Calculated properties

crystal; system; theory; remark; out-of-plane electric field in the film (negative when opposite to the polarization) [MV/cm]
short-circuited W(110)/Hf₀.₅Zr₀.₅O₂(001)/W(110) capacitor with a polar Pca2_1 film; 8 cation planes thick, ordered alloy, bcc W strained to fit the film, abrupt single-domain model, polarization counted from cubic fluorite, with 1/2 O removed for each outermost cation at its top interface, polarized toward the top interface; PBEsol on r2SCAN+rVV10 geometries; not checked against measurements; -2.3